r2SCAN run on hexagonal Ti in P6_3/mmc, Ta substituting for Ti at the unstable stacking fault for 1/3[-12-10] slip on (10-10) (remark: this method probably overstates the magnetism) finished: dNN(Ta), site closest to fault plane = 2.744 Å, shortest interatomic distance to Ta at a site far from the fault = 2.875 Å